DFT results

## hafnium niobium ruthenium nitride HfNb₂Ru₃N₆ in P312, no. 149
DFT-PBEsol results
wavenumber of the lowest-lying optical phonon at the Brillouin zone centre (negative if imaginary): 74.08 cm⁻¹

## Sr3Ag2Zn2P4 in P-3m1
DFT-PBEsol results
remark: without LO-TO splitting
highest optical phonon frequency at Γ: 289 cm⁻¹